Experiment gives Sb2S3 (Pnma) a formation enthalpy of -35.7 kcal/mol (291 K). Calculations on orthorhombic antimony sulfide with PET-OMAD-S+D3(BJ) (machine-learned potential) yield a ΔEf of -0.42 eV atom⁻¹.
Calculations on O₈Pb₃Sr₅ (space group Imm2, no. 44) with SCAN (remark: doubtful: it includes the strain energy of another functional's geometry) yield a ΔEf of -2.36 eV atom⁻¹.
With DFT (LDA), we obtain for MoNb₂S₈V (space group P6̄m2, no. 187) (remark: doubtful: it includes the strain energy of another functional's geometry) a ΔEf of -1.23 eV atom⁻¹.
With DFT-PBEsol, we obtain for Co₃NiRu₂ (space group P3m1, no. 156) a ΔEf of 0.11 eV atom⁻¹.
With PET-MAD-S 1.6 (machine-learned potential), we obtain for Ba₃Bi₄Sc₂ (space group C2/m, no. 12) a ΔEf of -1.02 eV atom⁻¹.
With SCAN+rVV10, we obtain for Nb₄Si₃W (space group I4/mcm, no. 140) (remark: doubtful: it includes the strain energy of another functional's geometry) a ΔEf of -0.60 eV atom⁻¹.
With DFT (LDA), we obtain for CaInLaZn (space group F4̄3m, no. 216) (remark: doubtful: it includes the strain energy of another functional's geometry) a ΔEf of -0.40 eV atom⁻¹.
With DFT-PBEsol, we obtain for Ag8SiGe3S12 (space group P1) a ΔEf of -0.26 eV atom⁻¹.
Calculations on Ti8Ta4Co3Ni (space group I4/mmm) with MACE-MPA-0 (machine-learned potential) yield a ΔEf of -0.18 eV atom⁻¹.
Calculations on GeTi₅ (space group Cmmm, no. 65) with r2SCAN+SOC (remark: doubtful: it includes the strain energy of another functional's geometry) yield a ΔEf of -0.28 eV atom⁻¹.
With DFT-PBEsol, we obtain for Zn3STe2 (space group Cc) a ΔEf of -0.52 eV atom⁻¹.
Calculations on Ni₂SbZr₂ (space group P4/mbm, no. 127) with DFT-r2SCAN yield a ΔEf of -0.61 eV atom⁻¹.
With PET-MAD-S 1.6 (machine-learned potential), we obtain for CaPd₂Sn (space group Pmmn, no. 59) a ΔEf of -0.75 eV atom⁻¹.
With r2SCAN+SOC, we obtain for Ta4Nb5 (space group P-3m1) (remark: doubtful: it includes the strain energy of another functional's geometry) a ΔEf of 0.00 eV atom⁻¹.
With DFT-r2SCAN, we obtain for Nb2Mn3Ge (space group P63/mmc) a ΔEf of -0.19 eV atom⁻¹.
With DFT-PBEsol, we obtain for CoGa₅Rh₄ (space group P4/mmm, no. 123) a ΔEf of -0.63 eV atom⁻¹.
Calculations on Al₃IrPd₂Y₃ (space group P6̄2m, no. 189) with r2SCAN+SOC (remark: doubtful: it includes the strain energy of another functional's geometry) yield a ΔEf of -0.95 eV atom⁻¹.
With DFT-HSE06, we obtain for CaHg₃Mg₂O₆ (space group C2/m, no. 12) a ΔEf of -1.59 eV atom⁻¹.
Calculations on VCl2I (space group Cmcm) with optPBE-vdW yield a ΔEf of -1.26 eV atom⁻¹.
Calculations on InGa3As4 (space group Pm-3m) with rSCAN (remark: doubtful: it includes the strain energy of another functional's geometry) yield a ΔEf of -0.03 eV atom⁻¹.
With DFT-r2SCAN, we obtain for GeO₄Sn (space group Pmmm, no. 47) a ΔEf of -1.75 eV atom⁻¹.
Calculations on Cd₂Te₃Zn (space group C2, no. 5) with DFT-HSE06 yield a ΔEf of -0.60 eV atom⁻¹.
Calculations on CsSrTeF (space group P4/nmm) with DFT-PBEsol yield a ΔEf of -2.03 eV atom⁻¹.
Calculations on Ni₅Ru₃ (space group Amm2, no. 38) with MACE-MPA-0 (machine-learned potential) yield a ΔEf of 0.12 eV atom⁻¹.